Computed values

We ran HSE06 + one-dimensional multiphonon theory on the complex formed by a missing gallium atom and sulfur on the oxygen site in beta-Ga2O3 (No. 12) (on the Ga site with 4 O neighbours at a mean 1.84 Å and the O site with 3 Ga neighbours at a mean 1.87 Å, net spin 1 μB at charge 0 and 0 μB at charge -1) (remark: the same atoms are lower as another defect; the host also self-traps holes; other routes probably dominate; such values missed their lab check badly, and real capture can be far faster) and found that its direct NMP hole capture cross section, 300 K, charge state -1 is 8.5e-22 cm², its direct NMP hole capture cross section, 150 K, charge state -1 is 1.6e-22 cm², its direct NMP hole capture cross section, 450 K, charge state -1 is 6.9e-21 cm², its hole capture coefficient Cp at room temperature by direct multiphonon capture, initial charge state -1 is 5.2e-15 cm³/s and its activation energy of the hole capture cross section near 300 K for charge state -1 is 0.11 eV.

When aqueous-phase Si–H scission of SiF3-H by the NH2O⁻ ion (3 further explicit waters, etchant at 1 mol/L, associative path) is calculated with B3LYP-D4/C-PCM (remark: this method missed its lab check), the G(top) − G(bottom) at 25 °C for the two points that set the ωB97M-V barrier is 63.2 kJ/mol.

When argon in an interstitial position in zinc-blende BP (No. 216) is calculated with DD-RSH-CAM (remark: the carriers may be the host's own; a lower state may be missing; this method missed its lab check), the most positive thermodynamically stable charge state is 1 e and the lowest charge state that is stable is 0.00 e.

When the reaction C6H6* → cyclo[CCHCHCHCHCH]* + H* on Si-terminated Mo5Si3(110) is calculated with harmonic transition-state theory on RPBE//rev-vdW-DF2, the log10 of the reverse reaction rate per site in s⁻¹ at unit coverages and 300 °C is 3.4 and the reactive sticking coefficient at 300 °C (log10) is -14.3.

We ran hybrid DFT (HSE06) on the complex formed by a silicon-on-nitrogen antisite defect and a silicon-on-nitrogen antisite defect in β-Si3N4 (charge -1, spin 1/2, on the N site with 3 Si at a mean 1.73 Å and the N site with 3 Si at a mean 1.73 Å, about C1 symmetry, nucleus: Si with 3 N at 1.73 Å and 1 Si at 2.19 Å, 3.81 Å from the atom with the most spin) (remark: this charge is never the stable one; the isotropic part lacks core polarization) and found that its ²⁹Si HFC Axx (principal value of smallest magnitude) is -35.0 MHz, its median-magnitude eigenvalue of A(²⁹Si) is -35.2 MHz and its ²⁹Si A-tensor eigenvalue of greatest magnitude is -40.5 MHz.

We ran B3LYP-D4/C-PCM with no outer waters on [Cd(C2H3N3)2(H2O)4]²⁺ in aqueous solution (octahedral, singlet, ligand bound by 2 ring N, protonated at ring N ×2; ligand, in any protonation state: 1,2,4-triazole) and found that its highest normal-mode frequency (harmonic) is 3830 1/cm.

We ran LAK on r2SCAN geometries on a Ga atom (neighbours O at 1.85, 1.87 and 1.87 Å; H at 1.58 Å; nearest metal Ga at 2.88 Å; 1.58 Å from the defect) at interstitial H (charge -1; as H on metal; nearest metals Ga at 1.6 Å, In at 2.3 Å, In at 2.9 Å, In at 3.5 Å and In at 3.6 Å) in amorphous In-Ga-O with In:Ga = 2:1 (remark: such values missed their lab check; a learned potential made the glass; usually not the lowest form at this charge; includes a lasting rearrangement of the glass) and found that its ⁷¹Ga C_Q is -22.5 MHz and its asymmetry ηQ of the quadrupole coupling tensor is 0.53.

When an O atom (in C3H8O3V; bonded to C and V) of the adsorbed product of the step O-VO(OiPr)2* + H2O → O-VO(OH)(OiPr)* + iPrOH (earlier: VO(OiPr)3 binds at O-H and loses OiPr as iPrOH) on α-cristobalite SiO2(101) slab with single (Q3) silanols at a coverage of 4.9 nm⁻² (coverage 0.61 per nm²) is calculated with PBEsol ΔSCF on r2SCAN+rVV10 geometries (remark: not checked against measurements; the product may have lower forms), the core-level O 1s binding-energy shift (relative to O bonded to C and V in gaseous VO(OiPr)3) is 0.66 eV.

We ran HSE06 on r2SCAN geometries on SnO2 (P42/mnm) with V on 4.17% of the Sn sites (1.1×10²¹ cm⁻³) (periodic array of neutral dopants, at the undoped r2SCAN lattice, no spin-orbit coupling) (remark: not checked against measurements) and found that its mean energy of the third-lowest minority-spin V d level in the conduction band (above the valence band edge) is 5.77 eV, its bottom of the third-lowest minority-spin V d level in the conduction band (above the valence band edge) is 5.75 eV, its top of the third-lowest minority-spin V d level in the conduction band (above the valence band edge) is 5.85 eV, its filling of the third-lowest minority-spin V d level in the conduction band is 0.0 % and its share on V of the third-lowest minority-spin V d level in the conduction band is 38 %.

When a free-standing 4.1 nm thick (001) film of TaAs (I41md) (28 atomic layers, unlike faces with the top one Ta-terminated, 300 K, current along the less conductive in-plane <100> axis) is calculated with RPBE on rescaled r2SCAN geometries (remark: not checked against measurements; the relaxation wasn't fully converged), the ballistic-limit G/W is 8.35 G₀/nm, the ballistic electrical conductance divided by cross-section area is 0.156 ×10¹⁵ S/m², the area-normalized ballistic conductance relative to bulk is 3.86, the ratio of electrical conductivity to that of the bulk for a common constant relaxation time is 2.88 and the majority-spin ballistic conductance fraction G_maj/(G_maj + G_min) is 48 %.

We ran r2SCAN+rVV10 on a Si atom (in C8H21N2Si; bonded to H and 2 N, and to Si of the surface) of reacted SiH2(NHtBu)2 (split into C8H21N2Si (on Si) and H (on Si)) on clean Si(100)-p(2×2) with buckled dimers (coverage 0.42 per nm²) (remark: other products may be lower) and found that its silicon–hydrogen bond length is 1.48 Å, its shortest Si–N bond length is 1.70 Å, its largest bond length d(Si–N) is 1.88 Å, its Si–Si bond distance to the substrate surface is 2.33 Å and its height along the surface normal, measured from the adsorbate-free slab's topmost heavy atom is 1.8 Å.

When gadolinium on the titanium site in tausonite (SrTiO3) is calculated with DFT (r2SCAN), the distance between Gd and its nearest neighbor O in the +1 charge state is 2.14 Å, the displacement of Gd from the lattice site in charge state +1 is 0.19 Å, the distance between Gd and its nearest neighbor O in the -1 charge state is 2.15 Å and the displacement of Gd from the lattice site in charge state -1 is 0.00 Å.

When an N atom (in C9H24HfN3; bonded to 2 C and Hf) of the adsorbed product of the step O-H* + Hf(NEtMe)4 → O-Hf(NEtMe)3* + HNEtMe on chlorinated α-Al2O3(0001), with 5.1 terminal Cl and 5.1 bridging OH per nm² (coverage 0.73 per nm²) is calculated with r2SCAN on r2SCAN+rVV10 geometries (remark: the product may have lower forms), the Bader charge on N in the ground state is -1.25 e, the final-state partial charge on N from Bader analysis, including the charge of the core hole is -1.18 e and the gain in QTAIM electron population of the adsorbate due to the core hole (exaggerates the charge transfer) is 0.22.

We ran ωB97X-D3(BJ) on the oxidative addition reaction Ni(CO)3 + SiHCl3 → NiH(SiCl3)(CO)3 in the gas phase (remark: the bond is only partly broken in the product) and found that its Hirshfeld charge on Ni in the product is -0.08 e.

When iron on the aluminum site in rhombohedral LaAlO3 (net spin 4 μB at charge +1 and 5 μB at charge 0) is calculated with DFT (r2SCAN) (remark: this method missed its lab check), the transition level ε(+/0) measured from the VBM is 0.91 eV and the transition level ε(+/0) measured down from the CBM is 3.48 eV.

We ran DFT-PBEsol on Ti substituting for Al at the coincidence interface of Al-terminated θ-CuAl2(001) with Ti(0001) (one solute atom per 1.08 nm², matched at 3:15 surface cells, rotated by 15°, Ti strained by 0.1% and -3.6%) (remark: the same calculation in r2SCAN missed its lab check; an idealized interface, with no sites tried inside the Ti; the partner has distorted; the interface was relaxed in a higher electronic state; the conductor would break within itself first; the fracture surfaces are metastable) and found that its ΔW_sep per solute atom (Rice-Wang), solute on the CuAl2 fracture surface, negative for embrittlement is 0.28 eV.

We ran ωB97M-V/SMD//B3LYP-D4 with no outer waters and a literature proton hydration energy on H⁺ release from aqueous [Bi(C6H4O2)(H2O)3]⁺ to form dissolved [Bi(C6H4O2)(OH)(H2O)2] (ligand, in any protonation state: catecholate) (remark: this method missed its lab check; the method's mean absolute error on like measurements is 4.1 log units) and found that its pK_a at 25 °C is 1.2 and its ΔrG° at 25 °C is 7.0 kJ/mol.

When the reaction CH3* → CH2* + H* on Al-terminated D023-ZrAl3(110) is calculated with r2SCAN+rVV10//rev-vdW-DF2 (remark: not checked against measurements), the reaction energy relative to isolated adsorbed species, without coadsorbate interactions is -0.21 eV.

We ran DFT (r2SCAN) on an O atom (bonded to 1 Ga and 3 Zn; 3.00 Å from the defect) at an O vacancy holding one H (charge +1; as H on metal; the missing O was bonded to 1 Ga and 2 Zn; nearest metals Zn at 1.8 Å, Ga at 1.8 Å, Ga at 2.8 Å, Zn at 2.9 Å and Zn at 3.4 Å) in a-In–Ga–Zn–O with cation ratio In:Ga:Zn = 1:3:6 (remark: such values missed their lab check; a learned potential made the glass; the sign means little, as η is near 1) and found that its C_Q(¹⁷O) is -3.15 MHz and its asymmetry ηQ of the quadrupole coupling tensor is 0.94.

When initially bare 4H-SiC(11-20), after adsorbing 22.4 O per nm² (1.07 nm² cell) is calculated with r2SCAN+rVV10 (remark: a lower structure may exist; a rebuilt layer, which a real surface needn't reach; from a provisional projection), the mean ICOHP per O-Si bond, added O with 2 Si neighbors is -8.66 eV and the average covalent bond order ICOBI between O and Si for newly added O bonded to 2 Si is 0.74.

We ran harmonic transition-state theory on optB88-vdW//rev-vdW-DF2 on CH3OH(a) → CH3(a) + OH(a) on Mo(110) precovered with 4.5 × 10¹⁴ N(CH3)2/cm² (1.12 nm² cell) (remark: the same calculation in rev-vdW-DF2 missed its lab check on clean surfaces' barriers; the layer rearranges into a higher form than its reference, and a lower one may exist; only an estimate, as no saddle converged) and found that its log₁₀ of the forward rate constant kf (s⁻¹) at 200 °C is 5.8, its log₁₀ of the forward rate constant kf (s⁻¹) at 300 °C is 7.1, its log₁₀ of the forward rate constant kf (s⁻¹) at 400 °C is 8.0, its log10 of the reverse reaction rate per site in s⁻¹ at unit coverages and 300 °C is -5.9 and its log10 of the reactive sticking probability at 300 °C, assuming no blocking by the layer is -5.6.

When Co-for-N substitution at one site 2.1 Å below the TiN(100) surface is calculated with r2SCAN+rVV10 on rescaled rev-vdW-DF2 geometries (remark: the same calculation in rev-vdW-DF2 missed its lab check on pure metals; a lower state may have been missed; a lower magnetic state may have been missed; reference state: a lower magnetic state may have been missed), the energy change on moving the impurity to this site from an equivalent site 4.3 Å below the surface is -0.14 eV.

We ran rev-vdW-DF2 on the AbA CaC AbA BcB stacking configuration of 4-layer MoS2 (sites lettered from the bottom, anions in capitals) (remark: not checked against measurements; this method probably binds layers somewhat too strongly) and found that its interlayer binding energy per interface is 22.65 meV Å⁻².

We ran rev-vdW-DF2 on BH3 adsorbed on Ru(0001) precovered with hexafluoroacetylacetonate at 1.3 per nm² (1.59 nm² cell, hfac: hexafluoroacetylacetonate) and found that its net adsorbate charge (Bader partitioning of the electron density) is -0.25 e, its adsorbate-induced work function change is -0.06 eV and its highest harmonic wavenumber of the adsorbate is 1843 1/cm.